Calculated properties

formation of TiN* and Br* from adsorbed TiNBr on (100)-oriented TiN with N/Ti surface termination / RPBE//rev-vdW-DF2 / energy barrier for the surface reaction from the adsorbed initial state 1.11 eV
surface reaction BN(C(CH3)(NCH3))(CH3)(ads) → Me-amd(ads) + B(ads) on Ru(0001), Me-amd: N,N'-dimethylacetamidinate / r2SCAN+rVV10//rev-vdW-DF2 (remark: the same calculation in rev-vdW-DF2 missed its lab check) / energy barrier for the surface reaction from the adsorbed initial state 1.09 eV
dissociation of CH3CHC* into CH2CHC* and H* on Si-terminated hexagonal MoSi2(10-11) / rev-vdW-DF2 (remark: this method missed its lab check; the surface itself rearranges) / energy barrier for the surface reaction from the adsorbed initial state 1.49 eV
the reaction SiFI* → SiF* + I* on Si-terminated C49-TiSi2(021) (axes a < c < b) / optB88-vdW//rev-vdW-DF2 (remark: the same calculation in rev-vdW-DF2 missed its lab check; the saddle has no imaginary mode on a rigid slab; the surface itself rearranges; the barrier may be too low, as DFT didn't follow the whole path) / energy barrier for the surface reaction from the adsorbed initial state 0.12 eV
reaction cyclo[CCCHCHCH]* → CHCHCHCC* on Al-terminated θ-CuAl2(001) / r2SCAN+rVV10//rev-vdW-DF2 (remark: the same calculation in rev-vdW-DF2 missed its lab check; the surface itself rearranges) / energy barrier for the surface reaction from the adsorbed initial state 1.75 eV
H-transfer step from adsorbed CHCHCHCHC to the Ir(111) surface, CHCHCHCHC* → CCHCHCHC* + H* / r2SCAN+rVV10//rev-vdW-DF2 (remark: the same calculation in rev-vdW-DF2 missed its lab check) / energy barrier for the surface reaction from the adsorbed initial state 0.49 eV
surface reaction Al(CH3)Cl* → Al(CH3)* + Cl* on the Al-terminated γ-TiAl(110) surface / RPBE//rev-vdW-DF2 / energy barrier for the surface reaction from the adsorbed initial state 0.16 eV
the reaction C2H6* → 2 CH3* on Co/Si-terminated CoSi2(110) / rev-vdW-DF2 (remark: this method missed its lab check) / energy barrier for the surface reaction from the adsorbed initial state 2.43 eV / transition-state energy relative to the gas-phase reactant 2.17 eV
the reaction Al(N(CH3)2)2(acac)* → Al(N(CH3)2)2* + acac* on Al/Sc-terminated Al3Sc(111), acac: acetylacetonate / optB88-vdW//rev-vdW-DF2 (remark: the same calculation in rev-vdW-DF2 missed its lab check; DFT didn't follow the whole path) / energy barrier for the surface reaction from the adsorbed initial state 0.83 eV / transition-state energy relative to the gas-phase reactant -1.32 eV
IrH(PF3)3* decomposition to IrH(PF3)2* + PF3* on an Si-terminated IrSi(011) slab with axes labelled so that b < a < c / rev-vdW-DF2 (remark: this method missed its lab check) / energy barrier for the surface reaction from the adsorbed initial state 0.92 eV
the reaction Al(N(CH3)2)2Cl* → Al(N(CH3)2)Cl* + N(CH3)2* on Al-terminated Al3Ta(110) / r2SCAN+rVV10//rev-vdW-DF2 (remark: the same calculation in rev-vdW-DF2 missed its lab check) / energy barrier for the surface reaction from the adsorbed initial state 1.04 eV / transition-state energy relative to the gas-phase reactant -2.28 eV
splitting of adsorbed CH3CH into adsorbed CH2CH and one hydrogen adatom on the silicon-terminated (210) face of TiSi (axis lengths b < c < a) / rev-vdW-DF2 (remark: this method missed its lab check) / energy barrier for the surface reaction from the adsorbed initial state 0.63 eV